Calculated properties

formula  space group  system  method  result
BaV(PO₄)₂  No. 12  for T = 300 K  r2SCAN+U  median phonon group velocity (heat-carrying modes, minimum-κ direction) 2.0 km/s; median heat-carrier lifetime in the least thermally conductive direction 4.8 ps
CrO(SeO4)  P-1  at 300 K  DFT-r2SCAN  median phonon group velocity (heat-carrying modes, minimum-κ direction) 1.9 km/s; median heat-carrier lifetime in the least thermally conductive direction 3.3 ps
CdS  Pmmn  at 300 K  r2SCAN+rVV10  median phonon group velocity (heat-carrying modes, minimum-κ direction) 1.1 km/s; median heat-carrier lifetime in the least thermally conductive direction 26 ps
silver metaantimonate  No. 12  for T = 600 K  DFT-r2SCAN  median group velocity vg of the heat carriers in the direction of maximum thermal conductivity 2.1 km/s; median τ of heat-carrying phonons along the κ_max direction 1.3 ps
NbSe₂Br₂  No. 12  for T = 600 K  r2SCAN+rVV10  median phonon group velocity (heat-carrying modes, minimum-κ direction) 1.2 km/s; median heat-carrier lifetime in the least thermally conductive direction 21 ps
MnP2S6  C2  at 300 K  r2SCAN+rVV10  median phonon group velocity (heat-carrying modes, minimum-κ direction) 1.9 km/s; median heat-carrier lifetime in the least thermally conductive direction 37 ps
bismuth copper oxide (BiCuO₂)  No. 11  for T = 300 K  r2SCAN+rVV10  median phonon group velocity (heat-carrying modes, minimum-κ direction) 1.2 km/s; median heat-carrier lifetime in the least thermally conductive direction 29 ps
La2OS2  Pnma  at 300 K  DFT-r2SCAN  median group velocity vg of the heat carriers in the direction of maximum thermal conductivity 1.7 km/s; median τ of heat-carrying phonons along the κ_max direction 8.0 ps